Crystal, Symmetry, Theory, Remark, Result
V7Mo, I4/mmm, r²SCAN, -, density of states N(E) averaged over approximately E_F ± 0.2 eV 1.502 states/eV per atom
Fe2Al3, P-3m1, GGA-PBEsol, not the ground state, density of states N(E) averaged over approximately E_F ± 0.2 eV 0.882 states/eV per atom; spin polarization near the Fermi level -53.58 %; Voigt–Reuss–Hill shear modulus 58.33 GPa; E_Hill 150.6 GPa; elastic stiffness c11 202.1 GPa; elastic stiffness c12 115.6 GPa